When Pt5In (P2/m) is calculated with DFT-PBEsol, the average DOS within approximately ±0.4 eV of the Fermi level is 0.843 states/eV per atom.

We ran vdW-DF-cx on Ti6Nb2VZn3 (Cmmm, No. 65) ((001) biaxial strain, ε = +2.4%) and found that its average DOS within approximately ±0.4 eV of the Fermi level is 1.289 states/eV per atom, its strain energy is 8.750 meV/atom and its direction-averaged in-plane stress σip (positive for tension) is 3.615 GPa.

We ran r²SCAN+rVV10 on Mn3FeRu2Ni3Ga3 (Imm2, No. 44) and found that its average DOS within approximately ±0.4 eV of the Fermi level is 0.515 states/eV per atom, its spin polarisation in the vicinity of the Fermi level is 58.79 %, its largest local magnetic moment (spin contribution) is 3.369 μB and its ΔE_mix vs. F-43m MnRuNiGa and F-43m MnFeNiGa is -4.146 meV/atom.

When Sc3HfZr2Ni6 (C2/m) is calculated with hybrid DFT (HSE06), the average DOS within approximately ±0.4 eV of the Fermi level is 0.540 states/eV per atom.

We ran DFT (r2SCAN) on L12 HfPt3 (Pm-3m) and found that its average DOS within approximately ±0.4 eV of the Fermi level is 0.098 states/eV per atom and its maximum zone-centre vibrational frequency of the computational cell is 189.1 cm^-1.

We ran r²SCAN-L on NbTaAl10 (P312, No. 149) and found that its average DOS within approximately ±0.4 eV of the Fermi level is 0.549 states/eV per atom.

We ran HSEsol on W2Ti2S7Se (P3m1, No. 156) (biaxially strained by +3% in the (0001) plane, cell otherwise fixed) and found that its average DOS within approximately ±0.4 eV of the Fermi level is 0.212 states/eV per atom.

When SrCo3Ga2 (P6/mmm, No. 191) is calculated with vdW-DF, the average DOS within approximately ±0.4 eV of the Fermi level is 1.212 states/eV per atom, the spin polarisation in the vicinity of the Fermi level is -54.31 % and the largest local magnetic moment (spin contribution) is 0.724 μB.

When NaLiCoSnO4 (P2/m, No. 10) is calculated with DFT-PBEsol, the average DOS within approximately ±0.4 eV of the Fermi level is 0.368 states/eV per atom, the spin polarisation in the vicinity of the Fermi level is -82.34 %, the Hill shear modulus is 49.77 GPa, the modulus of elasticity (Hill average) is 128.3 GPa, the maximum zone-centre vibrational frequency of the computational cell is 520.7 cm^-1 and the largest local magnetic moment (spin contribution) is 2.526 μB.

When Cd2TaAlB8 (P6/mmm, No. 191) is calculated with DFT (r2SCAN), the average DOS within approximately ±0.4 eV of the Fermi level is 0.177 states/eV per atom.

We ran DFT (r2SCAN) on TaTi2Fe3Co3Si3 (Imm2, No. 44) and found that its average DOS within approximately ±0.4 eV of the Fermi level is 0.398 states/eV per atom, its spin polarisation in the vicinity of the Fermi level is 82.90 %, its maximum zone-centre vibrational frequency of the computational cell is 367.8 cm^-1, its largest local magnetic moment (spin contribution) is 0.934 μB and its ΔE_mix vs. F-43m TiFeCoSi and F-43m TaFeCoSi is 3.914 meV/atom.

We ran rVV10 on Zr4TeSe3 (I4mm) and found that its average DOS within approximately ±0.4 eV of the Fermi level is 0.621 states/eV per atom, its maximum zone-centre vibrational frequency of the computational cell is 216.8 cm^-1 and its ΔE_mix vs. P4/nmm ZrTe and P4/nmm ZrSe is 11.64 meV/atom.

When Sn3TeSe8 (R-3m) (+1.5% shear strain between [11-20] and [0001]) is calculated with vdW-DF-cx, the average DOS within approximately ±0.4 eV of the Fermi level is 0.272 states/eV per atom, the strain energy is 0.176 meV/atom and the τ_shear is 0.144 GPa.

We ran hybrid DFT (HSE06) on Fe2CoNiPd4P4 (I-42m) (+4.5% shear strain between [100] and [001]) and found that its average DOS within approximately ±0.4 eV of the Fermi level is 0.224 states/eV per atom, its strain energy is 4.374 meV/atom and its τ_shear is 2.595 GPa.

When LaZnAs (Cmcm, No. 63) is calculated with DFT (LDA), the average DOS within approximately ±0.4 eV of the Fermi level is 0.415 states/eV per atom.

When W2AlGaS8 (Cm, No. 8) ([010]–[100] shear strain: +2.25%) is calculated with DFT (LDA), the average DOS within approximately ±0.4 eV of the Fermi level is 0.211 states/eV per atom, the strain energy is 1.479 meV/atom and the τ_shear is 1.211 GPa.

When Zr2SnPtSe8 (P3m1, No. 156) (biaxially strained by +3% in the (0001) plane, cell otherwise fixed) is calculated with rVV10, the average DOS within approximately ±0.4 eV of the Fermi level is 0.200 states/eV per atom, the strain energy is 18.76 meV/atom and the direction-averaged in-plane stress σip (positive for tension) is 3.713 GPa.

When Mg2Mn2SiGe (Imma, No. 74) is calculated with r²SCAN+rVV10 (remark: not the ground state), the average DOS within approximately ±0.4 eV of the Fermi level is 0.491 states/eV per atom, the spin polarisation in the vicinity of the Fermi level is -2.99 %, the largest local magnetic moment (spin contribution) is 3.376 μB and the ΔE_mix vs. P4/nmm MgMnSi and P4/nmm MgMnGe is 7.433 meV/atom.

When YZr4O9 (P1, No. 1) (at 10 gigapascals) is calculated with AM05, the average DOS within approximately ±0.4 eV of the Fermi level is 0.283 states/eV per atom.

When Li3Hf2ZrSe6 (P-31m, No. 162) is calculated with DFT-PBEsol, the average DOS within approximately ±0.4 eV of the Fermi level is 0.366 states/eV per atom, the Hill shear modulus is 40.46 GPa, the modulus of elasticity (Hill average) is 98.48 GPa, the maximum zone-centre vibrational frequency of the computational cell is 325.1 cm^-1, the ΔE_mix vs. P-3m1 LiZrSe2 and P-3m1 LiHfSe2 is -1.538 meV/atom and the Poisson's ratio (Hill) is 0.217.

When Pb3C2Ge (Cm, No. 8) is calculated with DFT (r2SCAN), the average DOS within approximately ±0.4 eV of the Fermi level is 0.163 states/eV per atom.

We ran DFT (LDA) on FeNi2Te3 (R-3c, No. 167) and found that its average DOS within approximately ±0.4 eV of the Fermi level is 1.015 states/eV per atom, its spin polarisation in the vicinity of the Fermi level is -32.33 % and its largest local magnetic moment (spin contribution) is 1.948 μB.

We ran DFT (LDA) on Mn4Al4SiGe3 (I4mm) and found that its average DOS within approximately ±0.4 eV of the Fermi level is 0.621 states/eV per atom, its spin polarisation in the vicinity of the Fermi level is -35.71 % and its largest local magnetic moment (spin contribution) is 1.865 μB.

We ran DFT (r2SCAN) on Co2Ni4Pt3 (C2/m) and found that its average DOS within approximately ±0.4 eV of the Fermi level is 0.883 states/eV per atom, its spin polarisation in the vicinity of the Fermi level is -64.90 %, its largest local magnetic moment (spin contribution) is 2.146 μB and its ΔE_mix vs. P-3m1 Ni2Pt and P-3m1 Co2Pt is -17.61 meV/atom.